Computed values

r2SCAN+U predicts that K3MnRe2O9 (space group P-3m1) has a width of the photon-energy range with hyperbolic dispersion of 0.21 eV and an avg. Im ε_inter for λ from 800 to 2500 nm of 2.2.
r2SCAN+U gives CuNiMnO4 (space group Imma) a dNN(Cu–O) of 1.90 Å, a dNN(Mn–O) of 1.91 Å and a dNN(Ni–O) of 2.00 Å.
DFT (r2SCAN) gives Hf4NiP (space group P4/mcc) (remark: metallic, and in good metals electrons carry most of the heat) a Pugh ratio (K/G) of 2.14, a vl of 4.37 km/s, a vt of 2.35 km/s, an average sound velocity of 2.62 km/s, a Debye characteristic temperature of 299 K and a minimum lattice thermal conductivity of 0.74 W m-1 K-1.
DFT (r2SCAN) predicts that RbBa2IO6 (space group R-3) has an Eg (r2SCAN, no SOC) of 3.54 eV.
r2SCAN+rVV10 predicts that V3O6(AsO4) (space group P-4m2) has a ⟨q_Bader⟩(V) of 2.33 e, a ⟨q_Bader⟩(As) of 2.89 e and a ⟨q_Bader⟩(O) of -0.99 e.
DFT (r2SCAN) gives RbBi3O4Br2 (space group Amm2) a volume per atom of 21.9 Å³/atom.
DFT (r2SCAN) gives NbPd6Bi (space group P4/mmm) a volume-normalized absorption cross section of a small nanosphere in water (400–700 nm) of 11 μm²/μm³ and a volume-normalized absorption cross section of a small nanosphere in water (700–1350 nm) of 3.7 μm²/μm³.
r2SCAN+rVV10 predicts that C23H16 (space group P21) has a calculated band gap of 2.72 eV.
r2SCAN+rVV10 gives C10H8Br2N2Zn (space group P-1) a calculated minimum vertical gap between the valence and conduction bands of 2.85 eV.
DFT (r2SCAN) gives Pd7As2Se2 (space group C2/m) a plasma energy of 3.39 eV, an RMS Fermi velocity of 4.58 ×10⁵ m/s, a ρ·λ of 20.8 ×10⁻¹⁶ Ω m², a minimum plasma energy ħω_p of 3.00 eV, a highest plasma frequency ωp in any direction of 4.02 eV and a product of bulk resistivity and mean free path (ρ0λ) along the optimal axis of 15.1 ×10⁻¹⁶ Ω m².
hybrid DFT (HSE06) gives YCu5S4 (space group Immm) a calculated minimum vertical gap between the valence and conduction bands of 1.36 eV and a calculated SOC-corrected band gap of 1.34 eV.
DFT (r2SCAN) gives HfCo6Si4 (space group P-6m2) a bulk modulus K of 217 GPa.